Computed values

Calculations on tetragonal Be₃GeP₂S₂ in P-4m2 with r²SCAN yield a V/N of 16.0 Å³ per atom.

Calculations on tetragonal Ta₅As₄ in I4/m with r²SCAN+rVV10 yield a bulk modulus B0 of 141 GPa.

Calculations on Sc2S3 in C2/m (temperature: 300) with r²SCAN yield a LTC in the direction of easiest heat flow at 300 K from the phonon Boltzmann equation at the r2SCAN level of 7.36 W/m·K, an isotope-pure κph at T = 300 K, averaged over directions (BTE, r2SCAN) of 4.65 W/m·K, a proportion of heat-carrying phonon scattering due to four-phonon interactions in an r2SCAN BTE calculation at 300 K of 5.1 %, a Λ50 at 300 K (phonon BTE, r2SCAN) of 33.4 nm, an a-axis lattice thermal conductivity at 300 K (r2SCAN, phonon BTE) of 2.83 W/m·K and a lattice contribution to the thermal conductivity along b at 300 K (Boltzmann transport, r2SCAN meta-GGA) of 7.36 W/m·K.

Calculations on rhombohedral ZnBaOTe in R3m with rev-vdW-DF2 yield a calculated density of 5.57 g/cc and a decomposition energy ΔEd (compound minus competing phases) of -26 meV per atom.